Computed values

wurtzite GaN in No. 186, (Sc_Ga + Cd_Ga) complex, charge 0, spin 1/2, about Cs symmetry, nucleus: Ga with 4 N at 1.93 to 1.95 Å, 1.95 Å from the atom with the most spin
functional: r2SCAN on HSE06 geometries
remark: the isotropic part lacks core polarization; in a test radical the isotropic part was over 25% off the all-electron value
gallium-69 contact hyperfine constant: -76.3 MHz
⁶⁹Ga anisotropic hyperfine parameter b (A∥ = a + 2b): 1.46 MHz